Crystal  Case  Theory  Remark  Calculated electronic band gap [eV]
bilayer of H-MoSTe (S-Mo-Te from the bottom) in AbA CbC stacking  sites lettered from the bottom, anions in capitals  HSE06 on r²SCAN+rVV10 geometries  not checked against measurements; rough, as the gap is nearly or fully closed  0.1